Crystal & Case & Theory & Remark & Result \\
\hline
hydroxylated anatase TiO2(001), with 4.7 terminal OH per nm² & C atom (bonded to 3 H and C) of intact adsorbed BuNH2, coverage 0.78 per nm² & r2SCAN+rVV10 & the real surface's full reconstruction is left out; at best metastable, as a reacted form is lower & bonded C–H distance 1.09 Å; bond length d(C-C) 1.52 Å; height along the surface normal, measured from the adsorbate-free slab's topmost heavy atom 2.7 Å \\
hydroxylated ($\bar{1}$11) face of monoclinic-phase ZrO$_{2}$ bearing 4.5 bridging OH groups per square nanometer & C atom (in C5H5Zr; bonded to H, 2 C and Zr; one of 5 alike) of the adsorbed product of the step O-H* + (O)2Zr(C5H5)(NMe2)* → (O)3Zr(C5H5)* + HNMe2 (earlier: ZrCp(NMe2)3 binds at O-H and loses NMe2 as HNMe2, then the grafted group loses NMe2 as HNMe2 to another O-H), at a coverage of 0.75/nm² & r2SCAN+rVV10 & the product may have lower forms & bonded C–H distance 1.08 Å; minimum bond distance r$_{min}$(C–C) 1.41 Å; max. C-C bond distance 1.42 Å; bonded C–Zr distance 2.57 Å; height along the surface normal, measured from the adsorbate-free slab's topmost heavy atom 3.1 Å \\
beta-Si$_{3}$N$_{4}$ (0001) (clean surface) & C atom (in C5H5Mg; bonded to H and 2 C, and to Si of the surface; one of 2 alike) of reacted MgCp2 (split into C5H5Mg (on N and Si) and C5H5 (on Si)), at a coverage of 0.67/nm² & r2SCAN+rVV10 & the surface is metastable, as it has a lower form; other products may be lower & bonded C–H distance 1.09 Å; minimum bond distance r$_{min}$(C–C) 1.51 Å; max. C-C bond distance 1.57 Å; C–Si(surf) bond length 1.99 Å; height along the surface normal, measured from the adsorbate-free slab's topmost heavy atom 1.3 Å \\
Si0.5Ge0.5(100)-(2×1), with one Cl on each dimer atom & C atom (bonded to H and 2 C; one of 5 alike) of intact adsorbed aniline, coverage 0.82 per nm² & r2SCAN+rVV10 & one random arrangement of the alloy & bonded C–H distance 1.08 Å; bond length d(C-C) 1.39 Å; height along the surface normal, measured from the adsorbate-free slab's topmost heavy atom 2.9 Å \\